Calculated properties

When Zr₄C₂P in Cmcm, No. 63 is calculated with r2SCAN, the unscreened plasma frequency is 2.84 eV, the root mean square (RMS) electron velocity on the Fermi surface is 4.00 ×10⁵ m/s, the resistivity–mean free path product (ρλ) is 25.8 ×10⁻¹⁶ Ω m², the smallest principal plasma frequency is 2.48 eV, the maximum Drude plasma frequency is 3.29 eV and the resistivity scaling figure of merit ρλ for the best axis is 20.1 ×10⁻¹⁶ Ω m².
When TlTmSe₂ in R3̄m, No. 166 is calculated with GW (G₀W₀@r2SCAN) (remark: 4f levels left out), the calculated energy gap is 2.1 eV.
We ran r2SCAN on Mg₁₄NbZn in P6̄m2, No. 187 and found that its average net Bader charge per Mg atom is 0.64 e, its average net Bader charge per Nb atom is -6.41 e and its average net Bader charge per Zn atom is -2.39 e.
We ran HSE06 on CaSnS₂ in P2₁/m, No. 11 and found that its calculated energy gap is 0.8 eV.
We ran r2SCAN on Zr₄NiGe in I422, No. 97 and found that its mean Zr Bader volume is 18.6 Å^3, its mean Ni Bader volume is 18.9 Å^3 and its mean Ge Bader volume is 22.2 Å^3.
When ZrPtAl₅ in P4/mmm, No. 123 is calculated with r2SCAN, the avg. Im ε_inter for λ from 800 to 2500 nm is 26.
We ran r2SCAN on Tl2PbMnO6 in R3 and found that its splitting between the top valence band and the next same-spin band is 0.11 eV.
When Ba₂TbSbO₆ in Fm3̄m, No. 225 is calculated with r2SCAN, the ΔEf is -2.9 eV per atom.